1. bare Cu(111), methoxo(methyl)bis(methylcyclopentadienyl)hafnium adsorbed, 1.48 nm² cell: transition-state theory on r2SCAN+rVV10 Arrhenius activation energy of molecular desorption at 250 °C 1.13 eV, log10(A_des / s⁻¹) for molecular desorption at 250 °C 18.1, log10 of the molecular desorption rate constant in s⁻¹ at 150 °C 4.6, log10 of the molecular desorption rate constant in s⁻¹ at 250 °C 7.2, log10 of the molecular desorption rate constant in s⁻¹ at 350 °C 9.0, log10 of the molecular desorption rate constant in s⁻¹ at 450 °C 10.2
2. clean TiN(100), reaction Ru(EtCp)(dmpd) → Ru(EtCp)* + dmpd* (Ru(EtCp)(dmpd) = (2,4-dimethylpentadienyl)(ethylcyclopentadienyl)ruthenium) at a full inhibitor layer of trimethoxy(propyl)silane (bound by Si(nPr)(OMe)3 → SiC5H13O2* + CH3O*; 1.7 per nm²), 1.78 nm² surface unit cell, gas-phase pressure of 10 Pa: transition-state theory on rev-vdW-DF2//r2SCAN+rVV10 (remark: not checked against measurements; a structure isn't fully relaxed; from a constrained structure, not a true saddle; its electronic state is in doubt; the final products' energy is unknown; with estimated vibrations) log10(r_net / s⁻¹) per site at 150 °C, competing reactions neglected -59.4, log10(r_net / s⁻¹) per site at 250 °C, competing reactions neglected -48.3, log10(r_net / s⁻¹) per site at 350 °C, competing reactions neglected -40.8
3. decomposition of surface-bound CH3CO to surface-bound CH2CO and hydrogen adatom on Rh(111): harmonic transition-state theory on rev-vdW-DF2 (remark: this method missed its lab check on barriers) lg(k_fwd/s⁻¹) at 200 °C 5.7, lg(k_fwd/s⁻¹) at 300 °C 6.8, lg(k_fwd/s⁻¹) at 400 °C 7.6, log10 of the reverse rate constant in s⁻¹ at 300 °C, per site at unit coverages 7.9
4. amorphous SiO2 with 4.1 OH/nm², reaction Ru(acac)2(CO)2 → Ru(acac)2(CO)* + CO (Ru(acac)2(CO)2 = bis(acetylacetonato)dicarbonylruthenium) at a full inhibitor layer of acetic acid (bound by AcOH + OH* → C2H3O2* + H2O; 3.4 per nm²), cell footprint 1.45 nm²: HSE06-D3(BJ)//r2SCAN+rVV10 (remark: not checked against measurements; an unconfirmed saddle; one patch of a glass that a learned potential made; the slab has a lower form) ΔE_TS (vs. separated reactants) 1.00 eV, increase in TS energy caused by the inhibitor, relative to the uninhibited surface, each at its best site 0.47 eV